Simulation summary

1. indium vacancy with 2 incorporated hydrogen atoms near the interface of amorphous HfO2 on amorphous In2O3, within non-crystalline In2O3, 3.0 Å from interface no. 1: HSE06 hybrid DFT (remark: one site in one model; a metastable level; the glass itself may hold the carrier; includes a wider rearrangement of the stack; a broken-symmetry spin state; this method missed its lab check) Et − Ev (+5/+4), a-In2O3 1.39 eV, Et − Ev (+4/+3), a-In2O3 0.53 eV